Computed values

formula & system & theory & remark & result \\
\hline
reaction TaNBr* → TaN* + Br* on N-terminated ε-TaN(10-11) & - & harmonic transition-state theory on r2SCAN+rVV10//rev-vdW-DF2 & the same calculation in rev-vdW-DF2 missed its lab check on barriers & log10(k$_f$/s⁻¹) at 200 °C 8.4; log10(k$_f$/s⁻¹) at 300 °C 9.1; log10(k$_f$/s⁻¹) at 400 °C 9.6; log₁₀(k_−1/s⁻¹), reverse step, per site with θ = 1 for each reacting adsorbate, T = 300 °C 9.9 \\
reaction Ru(acac)2(CO)2* → Ru(acac)2(CO)* + CO* on Ru(0001) & acac: acetylacetonate & optB88-vdW//rev-vdW-DF2 & this method puts whole depositions too far uphill & ΔE of reaction with adsorbates at infinite separation -1.33 eV \\
gaseous TaCl4(dmae)⁻ & doublet, anion of: tetrachloro(2-dimethylaminoethoxo)tantalum & ωB97X-D3(BJ) & - & narrowest Cl–Ta–N angle 82 degrees; maximum Cl–Ta–N valence angle 176 degrees; narrowest Cl–Ta–O angle 88 degrees; maximum Cl–Ta–O valence angle 156 degrees; N–Ta–O interatomic angle 75 degrees \\
clean monoclinic HfO$_2$($\bar{1}$11) & ordered monolayer of the phosphonic acid C11H26NO3P (R-PO(OH)2 → RPO3H* + H*, R = 11-aminoundecyl, H* on a surface anion), coverage 2.29 molecules nm⁻², 1 per surface cell & rev-vdW-DF2 & not checked against measurements; protons moved, so the layer isn't quite the equation's product & average reaction energy per adsorbate (uncoated surface and gas as reference, negative = favourable) -4.40 eV; reaction energy per unit area relative to the uncoated surface and gas-phase molecules (negative = favorable) -10.1 eV/nm² \\
dissociation of adsorbed SiHCl$_3$ into adsorbed SiCl$_3$ and H on Si/Ti-terminated C54 TiSi$_2$(131) (a < b < c setting) & - & optB88-vdW//rev-vdW-DF2 & not checked against measurements & ΔE of reaction with adsorbates at infinite separation -1.24 eV \\
adsorption system BH$_2$OC(CF$_3$)(CHC(CF$_3$)(O)) on rhodium (111) & - & detailed balance with unit sticking on r2SCAN+rVV10//rev-vdW-DF2 & the same calculation in rev-vdW-DF2 missed its lab check on binding energies; a bond is so stretched that an adsorbate may be little more than its pieces; some starts fell apart, so it may be short-lived; the slab's lower magnetic state isn't used & base-10 logarithm of the desorption rate constant in s⁻¹ at 200 °C -16.0; base-10 logarithm of the desorption rate constant in s⁻¹ at 300 °C -9.9; base-10 logarithm of the desorption rate constant in s⁻¹ at 400 °C -5.8 \\
Sc,Nb-codoped polar orthorhombic ZrO$_2$ (Pca2₁) with 3.12% Sc and 3.12% Nb on the cation sites & stress-free, one Zr$_{30}$ScNbO$_{64}$ SQS, homogeneous ferroelectric reversal along the tetragonal-mediated path & LDA & the same calculation in r2SCAN+rVV10 missed its lab check; real films switch at far lower fields & E$_c$,int from the path's maximum slope, forward direction 10.8 MV/cm; theoretical intrinsic coercivity from the steepest slope of the polarization-reversal path, backward 11.1 MV/cm \\
a-InGaZnO$_4$ (cooling rate 270 K/ps) & O atom (bonded to 3 Ga at 1.85 to 1.90 Å), defect-free, melt-quenched sample 6 & r2SCAN with semicore states & such values missed their lab check; a learned potential made the glass & oxygen-17 quadrupolar coupling C_Q 5.55 MHz \\